HSE06 predicts that the N_O defect in a-In-Ga-Zn-O with a cation ratio of In:Ga:Zn = 2:1:1 (O site originally coordinated by three In atoms at 2.02, 2.06 and 2.12 Å) (remark: a learned potential made the glass; not checked against measurements, and a related check on crystals missed; a single hole may be bound too weakly; one site in one model) has an effective U parameter (correlation energy) of -0.34 eV.

harmonic transition-state theory on rev-vdW-DF2 predicts that the H-transfer step from adsorbed CH3CHC to the Ir(211) surface, CH3CHC* → CH2CHC* + H* (remark: this method missed its lab check on barriers) has a log10 of the forward rate coefficient in s⁻¹ at 200 °C of 8.9, a log10 of the forward rate coefficient in s⁻¹ at 300 °C of 9.5, a log10 of the forward rate coefficient in s⁻¹ at 400 °C of 10.0 and a log10 of the reverse rate constant in s⁻¹ at 300 °C, per site at unit coverages of 4.0.

r²SCAN+rVV10 gives one Ir atom on free-standing monolayer 1H-MoTe2 with two Te vacancies, one in each face and as close as they can be (where it lands, in a periodic sheet of 61 atoms) an absolute HOMO level on the vacuum scale, atom side of -4.94 eV and an absolute LUMO level on the vacuum scale, atom side of -4.38 eV.

detailed balance with unit sticking on r²SCAN+rVV10//rev-vdW-DF2 gives SiI3OCH(CH2N(CH3)2)(CH3)* on NiSi(111) (Ni/Si termination) (remark: the same calculation in rev-vdW-DF2 missed its lab check on binding energies) a log₁₀ of the desorption rate coefficient in s⁻¹ at 200 °C of -0.2, a log₁₀ of the desorption rate coefficient in s⁻¹ at 300 °C of 3.3 and a log₁₀ of the desorption rate coefficient in s⁻¹ at 400 °C of 5.7.

DLPNO-CCSD(T)/CBS//B3LYP-D4 plus ωB97M-V/SMD solvation predicts that the aqueous reaction Si(OH)3-NH2 + F⁻ (Si–N cleavage, SiN_x cluster model) (explicit solvation by 2 further H2O, 1 mol dm⁻³ etchant, by an associative mechanism) (remark: this method missed its lab check) has a relative Gibbs energy of the pre-reactive complex (25 °C, separated reactants as zero) of 5.3 kJ mol⁻¹, a ΔG‡(TS1) vs. separated reactants (Si–F formation, 25 °C) of 37.2 kJ mol⁻¹, a Gibbs energy change from the separated reactants to the first intermediate (adduct) at 25 °C of 15.5 kJ mol⁻¹, a ΔG of TS2 vs. separated reactants (H transfer, 25 °C) of 34.3 kJ mol⁻¹, a ΔG of the second intermediate vs. separated reactants (adduct, 25 °C) of 21.4 kJ mol⁻¹ and an Int3 adduct free energy vs. free reactants (25 °C) of 5.5 kJ mol⁻¹.

HSE06 gives Zr2TlC (space group P63/mmc) (r2SCAN structure) a (ρ₀λ)_a, constant mean free path of 16.3 ×10⁻¹⁶ Ω m², a (ρ₀λ)_c, constant mean free path of 85.0 ×10⁻¹⁶ Ω m² and a resistivity-mean free path product ρλ in the constant-λ approximation (from the orientationally averaged conductivity) of 22.3 ×10⁻¹⁶ Ω m².

ωB97M-V//ωB97X-D3(BJ) gives gaseous BFBr (name: bromofluoroboron) (remark: not checked against measurements) a vertical ionization potential of 9.08 eV, an electron affinity (vertical) of 0.94 eV, an electron affinity E(optimized neutral) − E(optimized anion) of 1.75 eV and a VDE (anion) of 3.09 eV.

PBE0-D3(BJ) predicts that the gas-phase reaction Sn(dmap)2 → Sn(dmap) + dmap (dmap: 1-dimethylamino-2-propoxo) has a R(Sn-O_LG) in the reactant, LG = leaving group of 2.058 Å, a R(Sn-N_LG) in the reactant, LG = leaving group of 2.493 Å, a total Wiberg-Mayer bond index to the leaving ligand of 0.92, a Σq_Bader over the atoms of the leaving ligand, reactant state of -0.64 e and a bond snapping energy (electronic, unrelaxed fragments) of 414 kJ mol⁻¹.